According to harmonic transition-state theory on rev-vdW-DF2, the reaction Mo(NH2)(HF)F3* → Mo(NH2)F3* + HF* on Mo/N-terminated β-Mo2N(001) (remark: this method missed its lab check on barriers) has a log10 of the forward rate constant in s⁻¹ (200 °C) of 11.3, a log10 of the forward rate constant in s⁻¹ (300 °C) of 11.6 and a log10 of the forward rate constant in s⁻¹ (400 °C) of 11.7.

According to PBE0-D3(BJ), gaseous TaCl4(OH) has a dipole moment of 1.50 D, a HOMO energy of -9.02 eV, a calculated HOMO-LUMO gap of 5.56 eV, a zero-point energy of 48.9 kJ/mol, a standard entropy at 298 K of 411 J/(mol K) and a harmonic wavenumber of the strongest infrared band of 602 cm-1.

According to HSE, N on O's site next to interstitial H in alpha-quartz SiO2 [P3221] (in its lowest form at each charge) (remark: the supercell may bias an open shell's anisotropy; not checked against measurements) has a transition level above the valence band top at a hydrostatic volume change of -1.5% (+1/0) of 1.195 eV, a transition level above the valence band top at a hydrostatic volume change of +1.5% (+1/0) of 1.171 eV, a transition level above the valence band top at -2% biaxial strain in the (001) plane (+1/0) of 1.243 eV, a transition level above the valence band top at +2% biaxial strain in the (001) plane (+1/0) of 1.107 eV, a transition level above the valence band top at -1% strain under uniaxial stress along [100] in the most favourable orientation (+1/0) of 1.203 eV and a transition level above the valence band top at +1% strain under uniaxial stress along [100] in the most favourable orientation (+1/0) of 1.157 eV.

According to r²SCAN, Pt diffusing interstitially in nickel silicide (NiSi) [Pnma, no. 62] (axes b < a < c) has a Bader charge of Pt (in the lowest state) of -1.33 e, a magnetic moment of Pt (in the lowest state) of 0.0 μB, a relaxation volume (in the lowest state) of 19.5 Å³, a shortest Pt-Si distance (in the lowest state) of 2.35 Å and a shortest Pt-Ni distance (in the lowest state) of 2.54 Å.